{"formula": "Sb3Te4", "sg": "Cmmm", "xc": "WC", "electronic DOS in a window of about ±0.4 eV centered on the Fermi energy [states/eV per atom]": 0.387}
{"formula": "Sc3GaN", "sg": "Pm-3m", "case": "neutral Ga-on-N antisite, 35-atom cell", "xc": "HISS", "electronic DOS in a window of about ±0.4 eV centered on the Fermi energy [states/eV per atom]": 0.310}
{"formula": "SrPt2CuGa", "sg": "I-4m2", "case": "cadmium substituting for copper, 1 out of 5", "xc": "DFT-PBEsol", "electronic DOS in a window of about ±0.4 eV centered on the Fermi energy [states/eV per atom]": 0.428}
{"formula": "NiAu3", "sg": "I4/mmm", "xc": "r2SCAN+rVV10", "electronic DOS in a window of about ±0.4 eV centered on the Fermi energy [states/eV per atom]": 0.703}
{"formula": "Mn4OsSi", "sg": "P2/m", "xc": "DFT (r2SCAN)", "electronic DOS in a window of about ±0.4 eV centered on the Fermi energy [states/eV per atom]": 0.730, "spin polarization near E_F [%]": -2.61, "highest spin moment of any atom [Bohr magnetons]": 3.316}
{"formula": "Sc3Fe8Ga", "sg": "R3m", "case": "platinum substituting for iron (site 2 of 4), 4.17% Pt substitution", "xc": "OFR2", "electronic DOS in a window of about ±0.4 eV centered on the Fermi energy [states/eV per atom]": 0.752, "spin polarization near E_F [%]": -12.44, "net spin magnetisation per cell [Bohr magnetons]": 35.77, "highest spin moment of any atom [Bohr magnetons]": 1.871}
{"formula": "Sr2AgPdNi4Au4", "sg": "C2", "xc": "rSCAN", "remark": "doubtful: the average over energy may be far from the value at the Fermi level itself, and can even change the other way", "electronic DOS in a window of about ±0.4 eV centered on the Fermi energy [states/eV per atom]": 0.913}
{"formula": "TaNb7AsP7", "sg": "P2", "case": "neutral arsenic-on-phosphorus antisite defect (site 3 of 5), calculated in a cell of 32 atoms", "xc": "DFT-PBEsol", "electronic DOS in a window of about ±0.4 eV centered on the Fermi energy [states/eV per atom]": 0.247}
{"formula": "CdAs4", "sg": "P2_1/c", "case": "germanium substituting for arsenic (4-fold site), 1 out of 24", "xc": "hybrid DFT (HSE06)", "electronic DOS in a window of about ±0.4 eV centered on the Fermi energy [states/eV per atom]": 0.119}
{"formula": "Hf4Ir3Cu", "sg": "Pmm2", "xc": "DFT (r2SCAN)", "electronic DOS in a window of about ±0.4 eV centered on the Fermi energy [states/eV per atom]": 0.572}
{"formula": "Mo3Ni", "sg": "Pm-3n", "case": "lead substituting for molybdenum, 1 out of 24", "xc": "mBEEF", "electronic DOS in a window of about ±0.4 eV centered on the Fermi energy [states/eV per atom]": 0.977}
{"formula": "Ta4GaAlC2", "sg": "P-6m2", "case": "nitrogen substituting for carbon, 1 out of 8", "xc": "r2SCAN+D3(BJ)-ATM+SOC", "electronic DOS in a window of about ±0.4 eV centered on the Fermi energy [states/eV per atom]": 0.339}
{"formula": "Au2Ag2GaSn7", "sg": "P1", "case": "two solute atoms far from each other", "xc": "rev-vdW-DF2", "electronic DOS in a window of about ±0.4 eV centered on the Fermi energy [states/eV per atom]": 0.430}
{"formula": "γ-TiCu", "sg": "P4/nmm", "case": "lithium substituting for copper, 5% Li substitution", "xc": "DFT (r2SCAN)", "electronic DOS in a window of about ±0.4 eV centered on the Fermi energy [states/eV per atom]": 0.569}
{"formula": "Y3Ir7B2", "sg": "C2/m", "xc": "MVS", "electronic DOS in a window of about ±0.4 eV centered on the Fermi energy [states/eV per atom]": 0.704}
{"formula": "Sc12TiIn3", "sg": "P4/mmm", "case": "neutral oxygen at an interstitial site, calculated in a cell of 32 atoms", "xc": "hybrid DFT (HSE06)", "electronic DOS in a window of about ±0.4 eV centered on the Fermi energy [states/eV per atom]": 0.996}